Calculated properties

Calculations on tmm adsorbed on Mo(111) (tmm: trimethylenemethane) with RPBE//rev-vdW-DF2 (remark: the same calculation in rev-vdW-DF2 missed its lab check) yield a reaction energy of formation from gaseous CH₄ and gaseous H₂ of 3.68 eV.
Calculations on the gas-phase reaction Zr(NiPr2)4 → Zr(NiPr2)3 + NiPr2 with a collision-limit estimate on ωB97M-V//PBE0-D3(BJ) (remark: not checked against measurements; the functionals disagree widely) yield an upper bound on log10(k∞/s⁻¹) at 200 °C of -15.8, an upper bound on log10(k∞/s⁻¹) at 300 °C of -9.3 and an upper bound on log10(k∞/s⁻¹) at 400 °C of -4.7.
With ωB97M-V//ωB97X-D3(BJ), we obtain for the reactant complex of the gas-phase reaction MoOCl4 + cyclo[OSiH2OSiH2] → MoO(OSiH2OSiH2Cl)Cl3 (singlet; second reactant: a molecular model of a siloxane ring of two Si; surface modeled: silica) (remark: not checked against measurements) an enthalpy change from the free reactants at 298 K of -78.9 kJ mol⁻¹.
Calculations on a Zn atom (bonded to 4 O; 3.70 Å from the defect) at an O vacancy (charge +2; the missing O was bonded to 4 Zn; nearest metals Zn at 2.4 Å, Zn at 2.5 Å, Zn at 2.5 Å, Zn at 2.7 Å and Zn at 3.6 Å) in amorphous Ga-Zn oxide (Ga:Zn = 1:5) with r2SCAN meta-GGA (remark: such values missed their lab check; a learned potential made the glass) yield a nuclear quadrupole coupling constant C_Q of ⁶⁷Zn of 19.4 MHz and an EFG tensor asymmetry of 0.72.
With r²SCAN+rVV10, we obtain for Ga(acac)3 on hydroxylated α-Al₂O₃(0001) (15.3 bridging OH/nm²) (undissociated, 0.73 molecules/nm²) a Bader net charge on the adsorbed molecule or its fragments of 0.02 e and an adsorbate-induced shift of the vacuum level of -0.56 eV.
Calculations on gaseous WF4(OEt) (name: ethoxotetrafluorotungsten) with ωB97M-V//ωB97X-D3(BJ) (remark: not checked against measurements) yield an adiabatic IE of 7.86 eV.
Calculations on a free-standing 3.07 nm thick (111) film of CoSi2 in Fm-3m (30 atomic layers, both faces Si-terminated and cut 0.77 Å above the next Co layer, with 8.2 F atoms/nm² adsorbed in an ordered layer on the top face, 300 K, current along [10-1]) with r2SCAN meta-GGA (remark: not checked against measurements) yield a ballistic electrical conductance per unit width with a rigid -0.2 eV shift of the Fermi level of 30.8 G₀/nm, a ballistic electrical conductance per unit width with a rigid -0.1 eV shift of the Fermi level of 30.2 G₀/nm, a ballistic electrical conductance per unit width with a rigid +0.1 eV shift of the Fermi level of 26.5 G₀/nm and a ballistic electrical conductance per unit width with a rigid +0.2 eV shift of the Fermi level of 23.9 G₀/nm.
With r²SCAN on r²SCAN+rVV10 geometries, we obtain for a slab model of the tetragonal Hf₀.₅Zr₀.₅O₂ (101) surface (P42/nmc, free-standing, 5 cation layers) (Miller indices referred to a 3.6 × 3.6 × 5.2 Å cell, alternating Hf and Zr planes, 2 O each replaced by 2 F per surface per 45 Å² cell) (remark: not checked against measurements) an E_surf (mean of both faces, relative to the crystal and free HF and H2O at 0 K) of -0.33 J m-2, a ΔE vs. bulk m-phase (P21/c) and free HF and H₂O at 0 K of 21.3 meV per cation, an energy of the uncleaved crystal above the bulk monoclinic phase (space group P21/c) of 114.1 meV per cation, an energy of the exchange reaction between the bare film and HF, evolving H₂O, per O replaced by 2 F (negative if exothermic) of -2.259 eV and a magnitude of the vacuum-level offset between the two faces of 0.04 eV.